Measurements on SrSnO3 (Pnma) find a band gap of 3.93 eV. We ran HSE06 hybrid DFT on cubic SrSnO$_{3}$ and found that its calculated band gap is 3.21 eV.

When CaSn$_{2}$Te$_{3}$ in P$\bar{3}$m1 is calculated with HSE06 hybrid DFT, the calculated band gap is 0.96 eV.

When Mg2SiO4 (forsterite, Pnma) is measured, the band gap is 8.7 eV (300 K, normal-incidence specular reflectance). When wadsleyite (Mg2SiO4) in Imma is calculated with HSE06 hybrid DFT, the calculated band gap is 6.63 eV.

We ran HSE06 hybrid DFT on InGa2AsSe3 in Pmm2 and found that its calculated band gap is 1.25 eV.